Computed values

Within PET-OMat-S (machine-learned potential), monoclinic intermetallic Au10InSn [C2/m, #12] is found to have a formation energy per atom of -0.1 eV/atom. cubic intermetallic MgZrCuZn [F-43m, #216] was studied in DFT (r2SCAN) (remark: without LO-TO splitting), where its highest Γ-point phonon frequency equals 269 cm⁻¹. Within CHGNet 0.3.0 (machine-learned potential), Gd2BiO2 [I4/mmm] (remark: without LO-TO splitting) is found to have a highest Γ-point phonon frequency of 434 cm⁻¹. Within MACE-MPA-0 (machine-learned potential), hexagonal CGaHfNb [P63mc, #186] is found to have a K_0 of 149 GPa. Within DD-RSH-CAM, rhombohedral YLuAl2O6 (yttrium lutetium aluminum oxide) [R-3, #148] (in the unit cell of YScAl2O6) is found to have a calculated smallest direct gap of 8.357 eV. BeZnSe2 [R3m] (+2% uniaxial strain along [0001]) was studied in HSE06+BSE, where its refractive index at λ = 589 nm from the Bethe–Salpeter equation equals 2.742. Within r2SCAN+D3(BJ)-ATM, rhombohedral Mg2STe4Zn3 [R3m, #160] is found to have an average electron effective mass of 0.16 mₑ. monoclinic intermetallic Ag3CuIn2 [Pm, #6] (applied [001]–[010] shear of +0.75%) was studied in DFT-PBEsol (remark: without LO-TO splitting), where its highest Γ-point phonon frequency equals 180 cm⁻¹.